Calculated properties

* rubidium hydrosulfide (RbSH) in R3m: HSE06 computed min. direct gap 4.30 eV, computed SOC-corrected band gap 4.26 eV
* Rh2TiIn in I4/mmm: r2SCAN atomic volume 15.5 Å3/atom
* LaC in C2/m: r2SCAN mean net atomic charge of La from Bader analysis 1.32 e, mean net atomic charge of C from Bader analysis -1.32 e
* CsAgSrCl4 in P21/m: r2SCAN+rVV10 m_n* at 2° to the bc-plane normal 0.49 mₑ, effective electron mass m*_e (⊥ to that direction) 0.46 mₑ
* SrPd5Si2 in Immm: r2SCAN closest Pd–Si contact distance 2.37 Å, closest Sr–Pd contact distance 3.29 Å
* Y4BTe3 in Cmmm: r2SCAN+rVV10 D(E_F) with spin-orbit interaction 0.29 per eV per atom
* Pt2Zn3In2 in P63/mmc: r2SCAN closest Pt–Zn contact distance 2.51 Å, shortest Zn–Zn distance 2.53 Å, closest Pt–In contact distance 2.75 Å
* Sr2ZrRuO6 in Fm-3m: r2SCAN bulk modulus B 180 GPa